{"compound": "GaGeSe", "space_group": "R-3m", "method": "HSE06", "calculated bandgap energy [eV]": 1.1}
{"compound": "HfZr₂N₄", "space_group": "Cmcm, orthorhombic", "method": "HSE06 with spin-orbit coupling where it matters, at 300 K", "hole density-of-states effective mass (HSE06) [m_e]": 1.05}
{"compound": "HoNbGe", "space_group": "P4/nmm, tetragonal", "method": "r²SCAN", "calculated density [g/cm³]": 8.77, "decomposition energy ΔEd (compound minus competing phases) [meV atom⁻¹]": -37, "DOS at the Fermi level [per eV per atom]": 0.35}
{"compound": "2H beta-GaSe", "method": "r2SCAN+rVV10", "exfoliation energy [meV Å⁻²]": 15.3}
{"compound": "Mg11Cu4In9", "space_group": "Cmmm", "method": "r²SCAN", "magnetic moment [μ_B/atom]": 0.0}
{"compound": "SrPdGa3", "space_group": "Cmcm", "method": "PBEsol", "K0 [GPa]": 76}
{"compound": "NiIrGe2", "space_group": "P21/m", "method": "r²SCAN", "magnetic moment [μ_B/atom]": 0.0}
{"compound": "CsGdCdS₃", "space_group": "Cmcm, orthorhombic", "method": "r²SCAN", "magnetic moment [μ_B/atom]": 0.0}
{"compound": "Y₂TiN", "space_group": "Immm, orthorhombic", "system": "(001) surface plane", "method": "r²SCAN", "E_surf [J m⁻²]": 0.9}
{"compound": "WC-type ZrSe", "space_group": "P-6m2", "system": "(10-11) surface", "method": "r2SCAN+rVV10", "E_surf [J m⁻²]": 1.6}
{"compound": "CdGa₄Sb₄S", "space_group": "R3m, rhombohedral", "method": "r²SCAN", "K0 [GPa]": 54}
{"compound": "Ta2Ni3S8", "space_group": "Pbam", "method": "HSE06", "calculated bandgap energy [eV]": 1.0}